First-principles data

HSE06 on r2SCAN+rVV10 geometries gives cubic zinc-blende AlN with 25% of the cations substituted by Dy (zero external stress, random alloy modelled by one Al36Dy12N48 SQS) (remark: not checked against measurements; 4f levels left out) a highest filled level relative to the wurtzite phase's (aligned at the anions) of -0.09 eV and a lowest empty level relative to the wurtzite phase's (aligned at the anions) of -0.28 eV.
optB88-vdW//rev-vdW-DF2 predicts that the reaction MoCp2Cl2* → MoCpCl2* + (Cp)* on Mo(110) precovered with 5.7 CH3 per nm² (1.75 nm² surface supercell) (remark: the same calculation in rev-vdW-DF2 missed its lab check on clean surfaces' barriers; an adsorbed state may be short-lived; no saddle, and the path may rise further) has an energy of the proposed path's top above the adsorbed reactant of 0.59 eV.
rev-vdW-DF2 predicts that adsorbed WOCl4 on tetragonal WSi2(112) (Si termination, 5.6 I/nm² preadsorbed) (1.24 nm² surface supercell) (remark: this method missed its lab check on clean surfaces; the surface itself rearranges; the layer rearranges into a higher form than its reference, and a lower one may exist; an adsorbed state may be short-lived; the layer has a lower arrangement that the search missed; may include a further rebuilding of the surface; the clean surface was searched harder than the layer; it binds differently on the clean surface) has a change in adsorption energy from the clean surface (positive if weaker) of 1.61 eV.
DFT-LDA predicts that cation-codoped polar orthorhombic Hf0.5Zr0.5O2 containing Zn (3.12% of cation sites) and W (3.12% of cation sites) (cell relaxed to zero stress, single Hf15Zr15ZnWO64 SQS, all units switched together via the tetragonal structure) (remark: not checked against measurements; the tetragonal structure is no minimum here, so the path may pass by others) has a switching barrier of 50.0 meV per formula unit, an energy of the reversed state relative to the start, with the dopants left in place of 0.2 meV per formula unit and a spontaneous polarization (half the charge switched along c) of 56.1 μC/cm².
PBEsol at r2SCAN's lattice gives an Y_Al-N_i pair in wurtzite AlN (charge -1, Cs symmetry, local vibrational mode: the highest of 2) a harmonic wavenumber of 1121 cm-1.
HSE06-D3(BJ) on r2SCAN+rVV10 geometries predicts that ZrSSe (S/Zr/Se, bottom to top) atop monolayer PtSe2, AbC AcB stacking (registry given bottom first, anions in caps, strained to a shared lattice constant a) (remark: not checked against measurements) has an electrostatic potential step (vacuum above minus below) of 67.4 mV.
RPBE on rescaled r2SCAN geometries predicts that a free-standing 4.02 nm thick (0001) film of Re (P63/mmc) (18 atomic layers) (remark: not checked against measurements) has an excess energy over the bulk crystal (0 K) of 0.112 eV/atom and an excess energy per nominal surface area (0 K) of 2.42 J/m².
harmonic transition-state theory on r2SCAN+rVV10//rev-vdW-DF2 predicts that the reaction Ni(iPr-dad)2* → Ni(iPr-dad)* + iPr-dad* on Al/Ni-terminated NiAl(110) precovered with 0.6 iPr-dad per nm² (1.64 nm² cell, iPr-dad: 1,4-diisopropyl-1,4-diazabutadiene) (remark: the same calculation in rev-vdW-DF2 missed its lab check on clean surfaces' barriers; the path may rise further; any barrier to entering the layer is left out; only an estimate, as no saddle converged; may be too fast, as any rise to the separated fragments isn't counted) has a log10 of the reaction probability per collision from the gas (300 °C, if the layer doesn't block it) of -3.8.
B3LYP-D4/C-PCM gives the second transition state in the aqueous cleavage of the Si-O bond of SiF3-OSn(OH)3 (a cluster model of a silicate of Sn) by HF (3 further explicit waters, etchant at 1 mol/L, associative path; at this point: 2 H transfers) a Si-O distance (bond to the leaving group) of 1.657 Å and a magnitude of the imaginary frequency of 504 cm-1.
rev-vdW-DF2 predicts that the band of the antisymmetric N-H stretch of NH2 bonded to Si (one mode per cell) at the reacting site after the step N-H* + Hf(NMe2)4 → N-Hf(NMe2)3* + HNMe2 on β-Si3N4(0001) with 6.0 NH2 and 6.0 NH per nm² (1.5 nm² cell) (remark: not checked against measurements; the product may have lower forms) has an infrared intensity (per cell, field normal to the surface) of 0.4 km/mol.
DFT (PBEsol) gives random substitution of iridium by vanadium in Ir (Fm-3m) (c = 2.9/100 per lattice site) a root-mean-square displacement of the atoms from their lattice sites of 0.02 Å and a largest principal strain against the perfect crystal at equal volume (in any cell, uncertain by up to 2 points) of 0.1 %.
HSE06 on r2SCAN geometries predicts that an O atom (neighbours Zn at 1.95 Å (which has 4 O), Zn at 1.96 Å (4 O), Zn at 2.01 Å (4 O), Zn at 2.11 Å (4 O); 2.0 Å from the defect) at an O vacancy (charge +2; the missing O was bonded to 1 Ga and 3 Zn; nearest metals Zn at 2.0 Å, Zn at 2.1 Å, Zn at 2.1 Å, Ga at 2.5 Å and Zn at 3.2 Å) in amorphous In-Ga-Zn oxide (In:Ga:Zn = 1:3:6) (remark: such values missed their lab check; a learned potential made the glass) has a quadrupole coupling C_Q of ¹⁷O of 1.80 MHz and a field-gradient asymmetry η of 0.41.
r2SCAN meta-GGA gives an H atom (neighbours Ga at 1.51 Å (which has 3 O), In at 2.17 Å (6 O); nearest O at 2.13 and 2.40 Å) at an O vacancy with one H 3.3 Å away (charge 0; as H on metal; the missing O was bonded to 3 Ga; the metals nearest to the vacant site are Ga at 1.4 Å, Ga at 1.8 Å, Ga at 2.2 Å, Ga at 3.2 Å and Ga at 3.6 Å) in amorphous In-Ga mixed oxide with a molar In-to-Ga ratio of 1:5 (remark: a learned potential made the glass; this form is never the stable one in HSE06) a net s spin on the atom (in its PAW sphere) of 0.002 electrons.
r2SCAN+rVV10 predicts that the reaction Hf(SCH3)2* + 2 F* → Hf vacancy + HfF2(SCH3)2(g) at a top Hf atom (originally bonded to 6 F; already out on the surface, 6.3 Å from its lattice site) on fluorinated (-111) facet of m-HfO2 carrying 18.3 F per square nanometre (reconstructed surface, 1.31 nm² cell) (remark: not checked against measurements; includes a rearrangement of the surface; the surface has many rebuilt forms, and lower ones may exist; the surface is metastable, as it has a lower form) has a desorption energy of the etch product of 3.59 eV.
PBEsol on HSE06 geometries gives an O vacancy with added 2 H (charge 0; 2.2 Å into the amorphous Al2O3 from the interface; nearest its centre are H at 1.2 Å, Al at 1.7 Å and O at 1.8 Å) in a stack of amorphous SiO2 with an amorphous Al2O3 overlayer (remark: atoms' shifts narrowly missed their lab check; one small model of the interface) an initial-state O 1s binding-energy shift caused by the defect (one atom 4.5 Å from the defect's centre) of -0.07 eV.
RPBE on r2SCAN geometries gives V substituting for Cu in amorphous Cu50Ta50 (site average) (remark: not checked against measurements; a learned potential made the glass; only 2 sites gave a value) a substitution energy (against bulk V and bulk Cu) of 0.19 eV.
PBE0-D3(BJ)//ωB97X-D3(BJ) predicts that the gas-phase ion-pair formation e⁻ + TaO(OH)(OtBu)2 → Ta(OH)(OtBu)2⁺ + O⁻ + e⁻ (remark: not checked against measurements) has a thermochemical threshold energy at 0 K of 12.01 eV.
r2SCAN meta-GGA gives an O atom (bonded to 1 Ga and 2 Zn; to 2 Ga and 1 Zn without the defect; 3.76 Å from the defect) at interstitial H (charge +1; as a hydroxyl; nearest metals Ga at 2.4 Å, Zn at 2.6 Å, Zn at 2.9 Å, Ga at 3.2 Å and Zn at 3.2 Å) in amorphous Ga-Zn mixed oxide with a molar Ga-to-Zn ratio of 1:1 (remark: such values missed their lab check; a learned potential made the glass; includes a lasting rearrangement of the glass) a quadrupole coupling C_Q of ¹⁷O of 4.80 MHz and a field-gradient asymmetry η of 0.56.
rev-vdW-DF2//r2SCAN+rVV10 gives the ligand transfer F* + Hacac → acac* + HF, which hands acac to a top In atom (originally bonded to 3 O and 3 F) on fluorinated (111) surface of cubic bixbyite In2O3, 3.4 F atoms/nm² (surface unit cell of 1.78 nm²) (remark: r2SCAN+rVV10 missed its lab check on barriers; a barrierless path may exist; no saddle was found; the barrier may be largely the molecule's release from another site; the ligand ends on another atom; the reagent may bind far more strongly at the surface's O) an activation barrier (from the adsorbed state) of 0.64 eV.
r2SCAN on r2SCAN+rVV10 geometries predicts that an F atom (in F3Si; bonded to Si, and to Hf of the surface) of reacted SiF4 (split into F3Si (on Hf and O) and F (on Hf)) on clean monoclinic HfO2(001) slab (adsorbed at a surface density of 0.95 × 10¹⁴ per cm²) (remark: the surface is metastable, as it has a lower form; other products may be lower) has a Bader charge of F (ground state) of -0.84 e, a Bader charge of F (with the core hole, counting its charge) of -0.04 e and an adsorbate's gain of Bader electrons with the core hole (which overstates the charge transfer) of 0.16.
DD-PBE0 on HSE06 geometries predicts that a C_Al-Y_Al pair in alpha-Al2O3 (R-3c) (charge +2, spin 1/2, about C1 symmetry, nucleus: Al with 6 O at 1.81 to 2.01 Å, 2.01 Å from the atom with the most spin) (remark: the isotropic part lacks core polarization) has an isotropic ²⁷Al hyperfine coupling a of -11.1 MHz and an axial ²⁷Al hyperfine coupling b (A∥ = a + 2b) of 0.88 MHz.
LAK with a full core hole on r2SCAN geometries gives an O atom (neighbours Ga at 1.89 Å (which has 5 O), Zn at 1.96 Å (4 O), In at 2.07 Å (5 O)) in amorphous In-Ga-Zn oxide (In:Ga:Zn = 1:4:1) (defect-free, quenched sample 3, 1 eV broadening, energy scale calibrated to ZnO's measured peak) (remark: such values missed their lab check; a learned potential made the glass) an onset of the O K-edge absorption (where the cross-section reaches 0.25 Mb) of 531.50 eV, a centroid of the O K-edge absorption (over 528 to 548 eV) of 538.74 eV, a peak energy of the O K-edge absorption (1st of 3 peaks) of 533.9 eV, a peak energy of the O K-edge absorption (2nd of 3 peaks) of 538.8 eV and a peak energy of the O K-edge absorption (3rd of 3 peaks) of 543.8 eV.
ωB97M-V//r2SCAN+rVV10 gives SiBr4 adsorbed on H-terminated Si(111), with one H on each top Si atom (associative (non-dissociative) adsorption at 0.87 nm⁻²) (remark: not checked against measurements) an adsorption energy (negative if bound) of -0.42 eV.
DLPNO-CCSD(T)/CBS//B3LYP-D4 plus ωB97M-V/SMD solvation predicts that Al–O bond cleavage in the aluminum silicate cluster model Al(OH)2(H2O)–OSi(OH)3 by aqueous H2O2 with the reagent's O–O bond left intact (microsolvated by 3 extra waters, 1 mol/L etchant, metal binds the entering ligand first) (remark: this method missed its lab check; the metal has fewer neighbors than in many solids, so may react far more easily than its film; the metal may hold too few waters; ωB97M-V's barriers on metals are below measured ones; forms with a further bridge, which can be much lower, were left out) has a Gibbs energy barrier at 25 °C (largest rise from the reactants or any minimum reached first) of 50.1 kJ/mol and a log10 of the Eyring rate per bond in s⁻¹ (25 °C, 1 mol/L of etchant) of 4.0.
DFT (PBEsol) predicts that the band of the bend of OH bonded to B (mixed with the B-O stretch of OH bonded to B; the lower in wavenumber of 2 such; one mode per cell) at the reacting site before the step B-O-H* + HfCl4 → B-O-HfCl3* + HCl (earlier: BCl3 binds at O-H and loses Cl as HCl, then H2O replaces the grafted group's Cl with OH, releasing HCl (twice)) on α-cristobalite SiO2(101) with a single-silanol density of 4.9 nm⁻² (1.6 nm² supercell) (remark: such values missed their lab check in r2SCAN+rVV10) has a harmonic wavenumber of 1025 cm-1.
HISS gives oxygen interstitial near the heterointerface of an amorphous Al2O3 film on amorphous InGaZn4O7 (amorphous Al2O3 layer, 4.4 Å away from interface 1, bonded to 3 aluminum atom(s) when the charge is +2 and 4 when it is -2) (remark: one site in one model; the defect moves or rebonds away from this site; its depth differs with its charge; the same calculation in HSE06 missed its lab check) a transition level above valence band of amorphous InGaZn4O7 (+1/0) of 1.27 eV.
RPBE//rev-vdW-DF2 gives the elementary step *H2O → *OH + *H on Ru(0001) in the presence of 1.9 adsorbed MeCp per nm² (1.59 nm² surface supercell) an activation barrier from the adsorbed reactant of 0.75 eV and a reverse activation barrier from the separately adsorbed products of 1.18 eV.
r2SCAN+rVV10 gives the etch step *Ge + *OH + HBr(g) → *Ge-Br + H2O(g) (HBr turning OH into H2O; once the site has reacted with 1 HBr) on bare (110)-oriented rutile GeO2 surface (1.07 nm² supercell) (remark: not checked against measurements; a better way to the gas may need less; sensitive to the slab's thickness) an overall barrier (largest rise from any state to a later one, desorption included) of 2.28 eV.
HSE06 hybrid DFT predicts that Os_Ga in β-Ga2O3 (charge +1, spin 1, on the Ga site with 6 O at a mean 2.00 Å, about Cs symmetry, nucleus: Ga with 4 O at 1.82 to 1.88 Å, 3.38 Å from the atom with the most spin, mean of 2 alike) (remark: the isotropic part lacks core polarization) has an isotropic ⁶⁹Ga hyperfine coupling a of 18.4 MHz and an axial ⁶⁹Ga hyperfine coupling b (A∥ = a + 2b) of 1.76 MHz.
r2SCAN molecular dynamics predicts that the recoil ejection of TiO2 from the surface of initially bare TiN(100), then modified (N replaced by O: 5.6 per nm²) (kick along the outward normal to the group TiO2 as a whole with ligands that it shared with its neighbours, which has 3 Ti-N and 8 O-Ti bonds to the surface and whose Ti lies 0.27 Å below the highest atom, 0.71 nm² cell at 0 K) (remark: not checked against measurements; the threshold for a recoil of one of its atoms alone could be quite different) has a threshold recoil energy of 16.7 eV and a ratio of the threshold recoil energy to the frozen-atom removal energy of 1.01.
harmonic transition-state theory on rev-vdW-DF2 gives the reaction Ta(NH3)Cp(CO)3* → Ta(NH3)Cp(CO)2* + CO* on N-terminated ε-TaN(10-11) (remark: this method missed its lab check on barriers; a bond is so stretched that an adsorbate may be little more than its pieces; a pose with a barely broken bond is lower; the barrier may be too low, as DFT didn't follow the whole path) a log10 of the backward rate constant in s⁻¹ (300 °C, per site at unit coverages) of -0.1.
rev-vdW-DF2//r2SCAN+rVV10 gives the removal of one surface atom as CI4(g) on 4H-SiC(11-20), clean before adsorbing 7.5 I nm⁻² (surface unit cell of 1.07 nm²) (remark: not checked against measurements; an upper bound) a removal energy (at the easiest site found, with any ligands taken from the surface) of 4.97 eV.